crystal & symmetry & system & theory & remark & E$_{vac}$ − E$_{CBM}$ [eV] \\
\hline
ZrHfSeS$_5$ & Pm, #6 & 2D slab, 2 layers & r²SCAN+rVV10 & doubtful & 4.99 \\